DFT results

Crystal & Space group & Case & Functional & Result \\
\hline
C8H8Br2O & P21 & - & r2SCAN+rVV10 & m$_e$* at 4° from the (100) plane normal 3.0 m0; electron m* at 4° relative to the c axis 7.4 m0; m$_e$*[010] 11 m0 \\
NbRu$_4$Sn$_3$ & I4/mmm & 99Ru Mössbauer resonance & r2SCAN & isomeric shift of ruthenium referred to Ru metal -0.62 mm/s; quadrupolar coupling constant at the Ru nucleus 0.13 mm/s; V$_{zz}$(Ru) 1.66 ×10²¹ V/m²; Ru-site field-gradient asymmetry parameter 0.14 \\